Calculated properties

Si(100)-(2×1):H,OH (one of each per dimer, OH at the same end of every dimer in a row), band of the skeletal bend at N bonded to two C and Hf (mixed with the skeletal bend at Hf bonded to three N and O; 2 modes per cell) at the reacting site after the step O-H* + Hf(NEtMe)4 → O-Hf(NEtMe)3* + HNEtMe, cell covering 1.2 square nanometres | rev-vdW-DF2 (remark: the product may have lower forms) | harmonic freq. (intensity-weighted avg.): 421 cm^-1
amorphous SiO2 with 4.1 OH/nm², band of the Si-O stretch of OH bonded to Si (mixed with the motion of the slab's own bonds; the higher in wavenumber of 2 such; 2 modes per cell) at the reacting site after the step O-H* + SiMe3(NMe2) → O-SiMe2(NMe2)* + CH4, cell covering 1.5 square nanometres | r2SCAN+rVV10 (remark: such values missed their lab check in r2SCAN+rVV10; one small patch, and a learned potential made the glass; noisy force constants; the product may have lower forms) | harmonic freq. (intensity-weighted avg.): 988 cm^-1 | harmonic frequency of the deuterated isotopologue (D replacing H): 983 cm^-1
β-Si3N4(0001) with NH2 and NH coverages of 6.0 and 6.0 nm⁻², gain peak (mostly the antisymmetric deformation of CH3 bonded to N; the higher in wavenumber of 2 such) in the infrared difference spectrum (after less before, reacting groups only, field normal to the surface, 20 cm-1 line width) of the step N-H* + SiMe3(NMe2) → N-SiMe2(NMe2)* + CH4, cell covering 1.5 square nanometres | r2SCAN+rVV10 (remark: such values missed their lab check in r2SCAN+rVV10; the product may have lower forms) | ν̃_harm: 1508 cm^-1
monoclinic HfO2, Sn(Hf)–N(i), charge -1, at a 3-fold site of O, C1 symmetry, local vibrational mode: the only one, mainly a stretch of O-N | RPBE at r2SCAN's lattice (remark: its lab check passed, but had no case like this) | ν_harm: 958 cm^-1